DFT results

formula, theory, remark, result
tetragonal silver hexafluorotantalate (001) on a rhombohedral alumina(01-12) substrate, r2SCAN+rVV10 with HSE06 band edges, -, valence band offset Ev(AgTaF₆) − Ev(Al₂O₃) -1.49 eV; conduction band offset Ec(AgTaF₆) − Ec(Al₂O₃) -4.49 eV
cubic barium oxide (100) on a titanium dioxide (112) (I4₁/amd) substrate, r2SCAN+rVV10 with HSE06 band edges, -, valence band offset Ev(BaO) − Ev(TiO₂) 2.97 eV; conduction band offset Ec(BaO) − Ec(TiO₂) 2.61 eV
orthorhombic dicalcium stannide (100) on a rhombohedral SrZrN₂(10-14) substrate, r2SCAN+rVV10 with HSE06 band edges, -, valence band offset Ev(Ca₂Sn) − Ev(SrZrN₂) 1.79 eV; conduction band offset Ec(Ca₂Sn) − Ec(SrZrN₂) 1.02 eV
trigonal praseodymium oxyselenide (0001) on a cubic ruthenium monosilicide (100) substrate, r2SCAN+rVV10 with HSE06 band edges, 4f levels left out, valence band offset Ev(Pr₂O₂Se) − Ev(RuSi) -1.33 eV; conduction band offset Ec(Pr₂O₂Se) − Ec(RuSi) 0.978 eV
"rhombohedral KErTe₂(0001) on a titanium dioxide (100) (P4₂/mnm) substrate, fit 2", r2SCAN+rVV10 with HSE06 band edges, 4f levels left out, valence band offset Ev(KErTe₂) − Ev(TiO₂) 3.18 eV; conduction band offset Ec(KErTe₂) − Ec(TiO₂) 1.46 eV
F-43m ZnSe(110) on Pn-3m Ag2O(110), r2SCAN+rVV10 with HSE06 band edges, -, valence band offset Ev(ZnSe) − Ev(Ag₂O) 0.235 eV; conduction band offset Ec(ZnSe) − Ec(Ag₂O) 1.55 eV
tetragonal magnesium fluoride (100) on a chalcopyrite silver gallium telluride (110) substrate, r2SCAN+rVV10 with HSE06 band edges, -, valence band offset Ev(MgF₂) − Ev(AgGaTe₂) -6.01 eV; conduction band offset Ec(MgF₂) − Ec(AgGaTe₂) 2.57 eV
Cmc21 Si2N2O(110) on Pnma YCrO3(110), r2SCAN+rVV10 with HSE06 band edges, -, valence band offset Ev(Si₂N₂O) − Ev(YCrO₃) 0.352 eV; conduction band offset Ec(Si₂N₂O) − Ec(YCrO₃) 2.57 eV